First-principles data

compound; space group; case; method; work function [eV]
MgNi₄Sc₅(101) slab; P4/mmm; slab thickness = 12.4 Å; DFT-r2SCAN; 3.82